r2SCAN predicts that MoTi3C4 (Pm-3m) has a formation energy of -0.8 eV per atom.

r²SCAN+rVV10 gives BPH4 (Pmn21) a formation energy of -0.2 eV per atom.